Task: estimate the DFT-r2SCAN result for Sc4Ru3In [P4/mmm].
Answer: unit-cell parameter a 4.584 Å and c 6.720 Å

Task: estimate the DFT-PBEsol result for a Bi atom occupying a Sb lattice site (Bi(Sb)) in orthorhombic Pd5Cu2Sb [Fmmm] (1 in 4).
Answer: ΔE_sub 0.86 eV

Q: What does HSEsol give for a tetragonal Rb2SiH5F(100) slab [I4mm] (5.7 Å film)?
A: The electron affinity χ is 1.31 eV.

Q: What does DFT-r2SCAN give for the (001) surface of LaPd4Ge2 [P42/mnm] (5.9 Å film)?
A: The electron work function is 3.69 eV.

Q: What does DFT-HSE06 give for a hexagonal Lu2O2Se(11-20) slab [P6_3/mmc] (7.4 Å film)?
A: The electron affinity χ is 2.45 eV.

Task: estimate the DFT-HSE06 result for orthorhombic Ti12O23Cl [Fmm2].
Answer: theoretical widest band gap in the vicinity of the Fermi level 2.721 eV and theoretical highest occupied to lowest unoccupied eigenvalue gap 0.000 eV

Q: What does r²SCAN+rVV10 give for W2SeTe3 [Pmc21]?
A: The electron effective mass is 0.49 m₀.

Task: estimate the PET-OMAD-S (machine-learned potential) result for a vanadium atom occupying a Sb lattice site in tetragonal Cu3SbSe4 [I-42m] (1 in 4).
Answer: ΔE_sub -0.98 eV

Task: estimate the DFT-r2SCAN result for a rhombohedral Sc4PtAu2Zn(11-20) slab [R-3m] (9.4 Å film).
Answer: specific surface energy 1.27 J/m^2

Task: estimate the r²SCAN+rVV10 result for a Cu atom occupying a Ge lattice site (Cu(Ge)) (site 2 of 2) in monoclinic ordered GeSb2S1.5Te2.5 [Cm] (1 in 6).
Answer: unit-cell parameter a 7.101 Å, b lattice parameter 4.108 Å, c 26.71 Å, mean dopant–neighbour distance over the 6 closest atoms 3.109 Å and change in average atomic volume -1.022 %

Q: What does r²SCAN+D3(BJ)-ATM give for a neutral Ca vacancy in Ca3Mg4 [P63/m] (28-atom cell)?
A: The electronic density of states near the Fermi level (within about 0.4 eV) is 0.715 states/eV per atom.

Q: What does rev-vdW-DF2 give for Sn2SeS [Pm]?
A: The theoretical E_gap is 0.38 eV.

Task: estimate the DFT-r2SCAN result for a Zn atom occupying an Al lattice site (Zn(Al)) (next to 6 Al and 6 Mn) in orthorhombic MnAl2 [Cmcm] (1 in 24) (remark: not the ground state).
Answer: electronic density of states near the Fermi level (within about 0.4 eV) 0.439 states/eV per atom, spin polarization ratio near the Fermi energy -31.33 %, net spin magnetization integrated over the cell 29.11 μ_B and maximum atom-resolved spin moment 2.832 μ_B

Q: What does DFT-PBEsol give for a film, in (110) orientation, of ScTiCo2 (about 8 Å thick)?
A: The electron work function is 4.03 eV.

Q: What does DFT-HSE06 give for monoclinic Mg2Ga10B3N3P12 [Cm] (far pair) (remark: doubtful: it includes the strain energy of another functional's geometry)?
A: The pairwise interaction energy ΔE_int (positive = repulsive) is 1.681 eV.

Task: estimate the PET-OMAD-S (machine-learned potential) result for orthorhombic ordered ZnS0.25Se0.5Te0.25 [Amm2].
Answer: average volume per atom 22.9 Å3/atom

Task: estimate the WC result for Cd3ZnSTe2Se [Pm] (remark: doubtful: it includes the strain energy of another functional's geometry).
Answer: mixing energy relative to Cd3ZnSTe3 and Cd3ZnSSe3 in the Amm2 structure 17.06 meV/atom

Task: estimate the DFT (LDA) result for a monoclinic ordered GeS0.5Te0.5(110) slab [P2_1/m] (13.1 Å film).
Answer: IP 5.05 eV

Task: estimate the DFT-PBEsol result for Hf substituting for Ti in Ti2IrRhCo2Al2 [P-4m2] (1 in 8).
Answer: electronic density of states near the Fermi level (within about 0.4 eV) 0.566 states/eV per atom, spin polarization ratio near the Fermi energy 28.46 %, net spin magnetization integrated over the cell 7.315 μ_B and maximum atom-resolved spin moment 0.889 μ_B

Q: What does r²SCAN+rVV10+SOC give for the (010) surface of Pb2CdSe2Te [Immm] (12.1 Å film)?
A: The electron affinity χ is 4.06 eV.

Q: What does DFT-HSE06 give for a tetragonal SrCoNiP2(100) slab [I-4m2] (3.8 Å film) (remark: doubtful: it includes the strain energy of another functional's geometry)?
A: The specific surface energy is 0.98 J/m^2.

Task: estimate the MEAM (force field) result for tetragonal CoNi4 [I4/m].
Answer: Hill shear modulus 92.54 GPa, Young's modulus (Voigt–Reuss–Hill average) 239.6 GPa, elastic constant C11 296.9 GPa, elastic constant C12 131.6 GPa, elastic constant C13 155.0 GPa and elastic constant C33 269.9 GPa

Q: What does PBEsol+DMFT give for trigonal MnS2 [P-3m1]?
A: The maximum dynamically screened moment of a d shell in the paramagnetic state is 2.947 μ_B and the max. instantaneous d moment is 3.215 μ_B.

Q: What does r²SCAN+D3(BJ) give for tetragonal NbSiSe [P4/nmm]?
A: The average volume per atom is 18.2 Å3/atom.

Q: What does HISS give for Ge substituting for Bi in BiAlF6 [R-3] (1 in 4)?
A: The theoretical widest band gap in the vicinity of the Fermi level is 3.249 eV, the theoretical highest occupied to lowest unoccupied eigenvalue gap is 2.502 eV, the net spin magnetization integrated over the cell is 1 μ_B and the maximum atom-resolved spin moment is 0.377 μ_B.

Q: What does DFT-HSE06 give for Ge substituting for P (8-fold site) in Sr3Cd2P4 [C2/m] (1 in 16) (remark: doubtful: it includes the strain energy of another functional's geometry)?
A: The ΔE_sub is 1.21 eV.

Q: What does DFT (LDA) give for an isolated sheet of monoclinic Sb6S4Se2Te3 [Cm] (2 layers) (remark: doubtful)?
A: The IP is 4.97 eV.

Q: What does DFT-r2SCAN give for an isolated sheet of PdV2Te6?
A: The electronic density of states near the Fermi level (within about 0.4 eV) is 0.569 states/eV per atom.

Task: estimate the DFT-r2SCAN result for Sn substituting for P (site 1 of 2) in Ga5P3Sb2 [Imm2] (1 in 9).
Answer: unit-cell parameter a 4.067 Å, b lattice parameter 20.41 Å, c 5.761 Å, mean dopant–neighbour distance over the 4 closest atoms 2.576 Å and change in average atomic volume 2.346 %

Task: estimate the DFT-HSE06 result for the (110) surface of Sc3AgIn2 [P4/mmm] (7.1 Å film).
Answer: electron work function 3.88 eV

Q: What does DFT-r2SCAN give for the neutral Os vacancy (V(Os)) in filled skutterudite BaOs4Sb12 (34-atom cell)?
A: The mean outward displacement of first-shell atoms from the defect site is 0.039 Å and the maximum atomic displacement in the host lattice is 0.085 Å.

Task: estimate the SevenNet-l3i5 (machine-learned potential) result for tetragonal ordered NbMo1.5W0.5CrN2 [I4mm].
Answer: ΔHf -0.52 eV/atom